Relaxed structures from a DFT study of SiH2 adsorbed on Ir(100)

They can include metastable forms and reference structures, such as a clean host or a free molecule. Learned potentials proposed many of the starting structures, and made any amorphous part.

A slab (H2Ir80Si), relaxed in rev-vdW-DF2 with the first 48 atoms held:
83
Lattice="10.9144 0 0 0 10.9144 0 0 0 25" pbc="T T F"
Ir 0 0 6
Ir 2.729 0 6
Ir 5.457 0 6
Ir 8.186 0 6
Ir 0 2.729 6
Ir 2.729 2.729 6
Ir 5.457 2.729 6
Ir 8.186 2.729 6
Ir 0 5.457 6
Ir 2.729 5.457 6
Ir 5.457 5.457 6
Ir 8.186 5.457 6
Ir 0 8.186 6
Ir 2.729 8.186 6
Ir 5.457 8.186 6
Ir 8.186 8.186 6
Ir 1.364 1.364 7.929
Ir 4.093 1.364 7.929
Ir 6.822 1.364 7.929
Ir 9.55 1.364 7.929
Ir 1.364 4.093 7.929
Ir 4.093 4.093 7.929
Ir 6.822 4.093 7.929
Ir 9.55 4.093 7.929
Ir 1.364 6.822 7.929
Ir 4.093 6.822 7.929
Ir 6.822 6.822 7.929
Ir 9.55 6.822 7.929
Ir 1.364 9.55 7.929
Ir 4.093 9.55 7.929
Ir 6.822 9.55 7.929
Ir 9.55 9.55 7.929
Ir 0 0 9.859
Ir 2.729 0 9.859
Ir 5.457 0 9.859
Ir 8.186 0 9.859
Ir 0 2.729 9.859
Ir 2.729 2.729 9.859
Ir 5.457 2.729 9.859
Ir 8.186 2.729 9.859
Ir 0 5.457 9.859
Ir 2.729 5.457 9.859
Ir 5.457 5.457 9.859
Ir 8.186 5.457 9.859
Ir 0 8.186 9.859
Ir 2.729 8.186 9.859
Ir 5.457 8.186 9.859
Ir 8.186 8.186 9.859
Ir 1.363 1.364 11.818
Ir 4.093 1.362 11.822
Ir 6.823 1.364 11.818
Ir 9.55 1.364 11.817
Ir 1.363 4.093 11.818
Ir 4.093 4.095 11.822
Ir 6.823 4.093 11.818
Ir 9.55 4.093 11.817
Ir 1.36 6.817 11.82
Ir 4.093 6.821 11.829
Ir 6.826 6.817 11.82
Ir 9.55 6.825 11.824
Ir 9.55 9.547 11.824
Ir 1.36 9.555 11.82
Ir 4.093 9.55 11.829
Ir 6.826 9.555 11.82
Ir 2.721 0.011 13.642
Ir 5.464 0.011 13.642
Ir 8.189 0.002 13.64
Ir 10.911 0.002 13.64
Ir 0 2.729 13.639
Ir 2.728 2.729 13.64
Ir 5.458 2.729 13.64
Ir 8.185 2.729 13.639
Ir 2.721 5.446 13.642
Ir 5.465 5.446 13.642
Ir 8.189 5.455 13.64
Ir 10.911 5.455 13.64
Ir 0 8.186 13.645
Ir 8.186 8.186 13.645
Ir 2.729 8.185 13.68
Ir 5.457 8.185 13.68
Si 4.094 8.174 15.643
H 4.095 6.959 16.518
H 4.094 9.38 16.531

A slab (H2Ir80Si), relaxed in rev-vdW-DF2 with the first 48 atoms held:
83
Lattice="10.9144 0 0 0 10.9144 0 0 0 25" pbc="T T F"
Ir 0 0 6
Ir 2.729 0 6
Ir 5.457 0 6
Ir 8.186 0 6
Ir 0 2.729 6
Ir 2.729 2.729 6
Ir 5.457 2.729 6
Ir 8.186 2.729 6
Ir 0 5.457 6
Ir 2.729 5.457 6
Ir 5.457 5.457 6
Ir 8.186 5.457 6
Ir 0 8.186 6
Ir 2.729 8.186 6
Ir 5.457 8.186 6
Ir 8.186 8.186 6
Ir 1.364 1.364 7.929
Ir 4.093 1.364 7.929
Ir 6.822 1.364 7.929
Ir 9.55 1.364 7.929
Ir 1.364 4.093 7.929
Ir 4.093 4.093 7.929
Ir 6.822 4.093 7.929
Ir 9.55 4.093 7.929
Ir 1.364 6.822 7.929
Ir 4.093 6.822 7.929
Ir 6.822 6.822 7.929
Ir 9.55 6.822 7.929
Ir 1.364 9.55 7.929
Ir 4.093 9.55 7.929
Ir 6.822 9.55 7.929
Ir 9.55 9.55 7.929
Ir 0 0 9.859
Ir 2.729 0 9.859
Ir 5.457 0 9.859
Ir 8.186 0 9.859
Ir 0 2.729 9.859
Ir 2.729 2.729 9.859
Ir 5.457 2.729 9.859
Ir 8.186 2.729 9.859
Ir 0 5.457 9.859
Ir 2.729 5.457 9.859
Ir 5.457 5.457 9.859
Ir 8.186 5.457 9.859
Ir 0 8.186 9.859
Ir 2.729 8.186 9.859
Ir 5.457 8.186 9.859
Ir 8.186 8.186 9.859
Ir 1.364 1.361 11.824
Ir 4.088 1.369 11.821
Ir 6.822 1.364 11.83
Ir 9.555 1.369 11.821
Ir 1.364 4.093 11.817
Ir 4.092 4.092 11.818
Ir 6.822 4.09 11.822
Ir 9.551 4.092 11.818
Ir 1.364 6.822 11.817
Ir 4.092 6.822 11.818
Ir 6.822 6.824 11.822
Ir 9.551 6.822 11.818
Ir 4.089 9.546 11.821
Ir 6.822 9.55 11.829
Ir 9.555 9.546 11.821
Ir 1.364 9.553 11.824
Ir 0 0 13.645
Ir 2.729 0 13.645
Ir 0.003 2.731 13.64
Ir 2.726 2.731 13.64
Ir 5.45 2.739 13.642
Ir 8.193 2.739 13.642
Ir 0 5.457 13.639
Ir 2.729 5.457 13.639
Ir 5.457 5.457 13.64
Ir 8.187 5.457 13.64
Ir 0.003 8.184 13.64
Ir 2.726 8.184 13.64
Ir 5.45 8.175 13.642
Ir 8.193 8.175 13.642
Ir 5.457 0 13.681
Ir 8.186 0 13.681
Si 6.822 10.9 15.644
H 6.821 1.192 16.532
H 6.821 9.684 16.518
